First-principles data

Within DFT-HSE06, monoclinic F3FeNiO [C2/m] is found to have a HSE06 band gap of 3.31 eV.